Computed values

At the the bands' velocities (r²SCAN, with PBEsol's spin-orbit correction) level, ScHf2N3 (I4/mmm) (spin-orbit: if heavy) shows an unscreened free-carrier plasma energy (r2SCAN meta-GGA, any SOC correction included) of 7.00 eV. According to the bands' velocities (r²SCAN, with PBEsol's spin-orbit correction), ordered TaW0.5Mo1.5 (P-3m1, No. 164) has an unscreened free-carrier plasma energy (r2SCAN meta-GGA, any SOC correction included) of 7.15 eV. At the the bands' velocities (r²SCAN, with PBEsol's spin-orbit correction) level, the lanthanum indium bismuth antimonide La2In2BiSb3 (Pm, No. 6) (spin-orbit: if heavy) shows an unscreened free-carrier plasma energy (r2SCAN meta-GGA, any SOC correction included) of 3.35 eV. At the the bands' velocities (r²SCAN, with PBEsol's spin-orbit correction) level, the Lu-Pd-Au compound LuPd2Au2 (Cmmm, No. 65) (spin-orbit: if heavy) shows an unscreened free-carrier plasma energy (r2SCAN meta-GGA, any SOC correction included) of 3.87 eV. At the the bands' velocities (r²SCAN, with PBEsol's spin-orbit correction) level, Zr6Bi2P (P-62m) shows an unscreened free-carrier plasma energy (r2SCAN meta-GGA, any SOC correction included) of 2.22 eV. According to the bands' velocities (r²SCAN, with PBEsol's spin-orbit correction), Sc2AsTe (R-3m, No. 166) has an unscreened free-carrier plasma energy (r2SCAN meta-GGA, any SOC correction included) of 3.74 eV. At the the bands' velocities (r²SCAN, with PBEsol's spin-orbit correction) level, Rb3Au3Zn4 (P-3m1) (spin-orbit: if heavy) shows an unscreened free-carrier plasma energy (r2SCAN meta-GGA, any SOC correction included) of 4.38 eV. At the the bands' velocities (r²SCAN, with PBEsol's spin-orbit correction) level, Mo3P2Te2 (R3m, No. 160) (spin-orbit: if heavy) shows an unscreened free-carrier plasma energy (r2SCAN meta-GGA, any SOC correction included) of 2.75 eV. At the the bands' velocities (r²SCAN, with PBEsol's spin-orbit correction) level, rock-salt HfN (Fm-3m) shows an unscreened free-carrier plasma energy (r2SCAN meta-GGA, any SOC correction included) of 9.17 eV. At the the bands' velocities (r²SCAN, with PBEsol's spin-orbit correction) level, KSc2Te3 (P-3m1) (spin-orbit: if heavy) shows an unscreened free-carrier plasma energy (r2SCAN meta-GGA, any SOC correction included) of 2.47 eV. According to the bands' velocities (r²SCAN, with PBEsol's spin-orbit correction), the Ta-W-Os compound Ta3WOs (I4mm, No. 107) (spin-orbit: if heavy) has an unscreened free-carrier plasma energy (r2SCAN meta-GGA, any SOC correction included) of 4.32 eV. At the the bands' velocities (r²SCAN, with PBEsol's spin-orbit correction) level, the bismuth scandium selenide BiSc5Se4 (Immm, No. 71) shows an unscreened free-carrier plasma energy (r2SCAN meta-GGA, any SOC correction included) of 4.26 eV.